First-principles data

Calculations on Ag incorporated on the Rh sublattice in Rh2NiSn (#225) (1 of 16 replaced) with AM05 yield a near-Fermi-level density of states (DOS, window half-width ≈ 0.4 eV) of 1.300 states/eV per atom, a total magnetic moment per cell of 5.835 μ_B and a max. atomic spin moment m_s of 0.492 μ_B.

With HSE06, we obtain for AuGa (#62) (remark: doubtful: it relaxed to a cell whose proportions differ from the given one's by over 8%) a near-Fermi-level density of states (DOS, window half-width ≈ 0.4 eV) of 0.217 states/eV per atom.

Calculations on Cr incorporated on the vanadium sublattice (site 2 of 2) in V3Mo8 (#12) (1 of 9 replaced) with PBEsol yield a near-Fermi-level density of states (DOS, window half-width ≈ 0.4 eV) of 0.578 states/eV per atom.

Calculations on neutral N at an interstitial site in Ba6RhPd2Au (#146) (calculated in a cell of 30 atoms) with rev-vdW-DF2 yield a near-Fermi-level density of states (DOS, window half-width ≈ 0.4 eV) of 0.561 states/eV per atom.

Calculations on Pt incorporated on the Fe sublattice in Fe2B (#140) (1 of 16 replaced) with OFR2 yield a near-Fermi-level density of states (DOS, window half-width ≈ 0.4 eV) of 0.644 states/eV per atom, a spin polarization P close to the Fermi level of -19.41 %, a total magnetic moment per cell of 29.49 μ_B and a max. atomic spin moment m_s of 2.136 μ_B.

Calculations on neutral antisite Zr on the Ta sublattice in Zr2TaRh (#123) (calculated in a cell of 32 atoms) with PBEsol yield a near-Fermi-level density of states (DOS, window half-width ≈ 0.4 eV) of 0.914 states/eV per atom.

Calculations on Cu incorporated on the Pd sublattice in DyPdBi (#216) (1 of 8 replaced) with HSE06 (remark: doubtful: the cells may be in different spin or electronic states, so their differences needn't come from the stated change) yield a near-Fermi-level density of states (DOS, window half-width ≈ 0.4 eV) of 0.191 states/eV per atom, a spin polarization P close to the Fermi level of 20.72 %, a total magnetic moment per cell of 40.57 μ_B and a max. atomic spin moment m_s of 5.049 μ_B.

With r2SCAN-L, we obtain for a neutral Ta monovacancy (site 1 of 4) in Ta4MoSe10 (#8) (calculated in a cell of 45 atoms) a near-Fermi-level density of states (DOS, window half-width ≈ 0.4 eV) of 0.532 states/eV per atom.

Calculations on a neutral vanadium monovacancy (site 2 of 2) in V5RuSi2 (#115) (calculated in a cell of 32 atoms) with LDA yield a near-Fermi-level density of states (DOS, window half-width ≈ 0.4 eV) of 0.731 states/eV per atom.

Calculations on NbPdCu4 (#216) with TASK yield a near-Fermi-level density of states (DOS, window half-width ≈ 0.4 eV) of 0.487 states/eV per atom.

Calculations on Fe5Co6Si (#71) with HSE06 yield a near-Fermi-level density of states (DOS, window half-width ≈ 0.4 eV) of 0.126 states/eV per atom, a spin polarization P close to the Fermi level of 63.45 % and a max. atomic spin moment m_s of 3.334 μ_B.

Calculations on TiNi2Si6 (#164) with HSE06 yield a near-Fermi-level density of states (DOS, window half-width ≈ 0.4 eV) of 0.278 states/eV per atom.

With HISS, we obtain for a neutral Hf monovacancy in Hf4NiSi (#124) (calculated in a cell of 24 atoms) a near-Fermi-level density of states (DOS, window half-width ≈ 0.4 eV) of 0.641 states/eV per atom.

With HSE06, we obtain for La incorporated on the Y sublattice (next to 3 Ca, 12 Mg and 1 Y) in CaMg8Y3 (#156) (1 of 9 replaced) a near-Fermi-level density of states (DOS, window half-width ≈ 0.4 eV) of 0.726 states/eV per atom.

Calculations on neutral H at an interstitial site in Hf6PdIn2 (#189) (calculated in a cell of 27 atoms) with TM yield a near-Fermi-level density of states (DOS, window half-width ≈ 0.4 eV) of 0.870 states/eV per atom.

With AM05, we obtain for a neutral Al monovacancy (5-fold site) in LaAg2Al2 (#129) (calculated in a cell of 40 atoms) a near-Fermi-level density of states (DOS, window half-width ≈ 0.4 eV) of 0.631 states/eV per atom.

With r2SCAN+D3(BJ)-ATM, we obtain for Hf incorporated on the Zr sublattice in LaZrTe3 (#12) (1 of 6 replaced) a near-Fermi-level density of states (DOS, window half-width ≈ 0.4 eV) of 0.515 states/eV per atom.

Calculations on Cr incorporated on the Ti sublattice (12-fold site) in Ti5Te4 (#87) (1 of 15 replaced) with PBEsol yield a near-Fermi-level density of states (DOS, window half-width ≈ 0.4 eV) of 0.776 states/eV per atom.

Calculations on Ta incorporated on the Sc sublattice in BaSc2S3 (#164) (1 of 8 replaced) with LDA yield a near-Fermi-level density of states (DOS, window half-width ≈ 0.4 eV) of 0.414 states/eV per atom.

With AM05, we obtain for W substituting for Al in B2 RuAl (Pm-3m) (1 in 16) a near-Fermi-level density of states (DOS, window half-width ≈ 0.4 eV) of 0.706 states/eV per atom.

With BEEF-vdW, we obtain for Ti2In2N (R-3m) a near-Fermi-level density of states (DOS, window half-width ≈ 0.4 eV) of 0.558 states/eV per atom.

With optB88-vdW, we obtain for a neutral Ca monovacancy in Ca2LaAl9 (#12) (calculated in a cell of 36 atoms) a near-Fermi-level density of states (DOS, window half-width ≈ 0.4 eV) of 0.453 states/eV per atom.

With HSE06, we obtain for Cl incorporated on the Se sublattice (3-fold site) in Sb5Se8 (#216) (1 of 32 replaced) (remark: doubtful: the cells may differ in a second way, such as a distortion that only some of them made, so their differences needn't come from the stated change) a near-Fermi-level density of states (DOS, window half-width ≈ 0.4 eV) of 0.276 states/eV per atom.

Calculations on Hf2WTiO8 (#6) with PBEsol yield a near-Fermi-level density of states (DOS, window half-width ≈ 0.4 eV) of 0.408 states/eV per atom and a max. atomic spin moment m_s of 0.000 μ_B.

Calculations on AgCu4F8 (C2/m) with HSE06 yield a near-Fermi-level density of states (DOS, window half-width ≈ 0.4 eV) of 0.268 states/eV per atom, a spin polarization P close to the Fermi level of -100 % and a max. atomic spin moment m_s of 0.690 μ_B.

Calculations on a neutral Sr vacancy in SrNi2Sb2 (P4/nmm) (30-atom cell) with r2SCAN yield a near-Fermi-level density of states (DOS, window half-width ≈ 0.4 eV) of 0.593 states/eV per atom.

Calculations on N incorporated on the O sublattice (site 1 of 2) in Nb4O5 (#137) (1 of 20 replaced) with r2SCAN yield a near-Fermi-level density of states (DOS, window half-width ≈ 0.4 eV) of 0.327 states/eV per atom.

Calculations on Sc3Ru2IrAl3 (#189) with SOGGA yield a near-Fermi-level density of states (DOS, window half-width ≈ 0.4 eV) of 0.647 states/eV per atom.

With r2SCAN, we obtain for Ni2CuIn (#119) a near-Fermi-level density of states (DOS, window half-width ≈ 0.4 eV) of 0.732 states/eV per atom.

Calculations on Sr5Al6 (P-6m2) with WC yield a near-Fermi-level density of states (DOS, window half-width ≈ 0.4 eV) of 0.620 states/eV per atom.

With PBEsol, we obtain for Nb4W3Mo4 (#12) a near-Fermi-level density of states (DOS, window half-width ≈ 0.4 eV) of 0.532 states/eV per atom, a Voigt–Reuss–Hill shear modulus of 106.6 GPa, a Hill-averaged Young's modulus of 280.7 GPa, a Hill-averaged Poisson ratio of 0.317, a polycrystalline longitudinal elastic wave velocity v_l of 5.700 km s⁻¹ and a transverse sound velocity v_t of the polycrystalline aggregate of 2.950 km s⁻¹.

With r2SCAN+rVV10, we obtain for a neutral O monovacancy (1-fold site) in SiBi3O7 (#173) (calculated in a cell of 44 atoms) a near-Fermi-level density of states (DOS, window half-width ≈ 0.4 eV) of 0.325 states/eV per atom.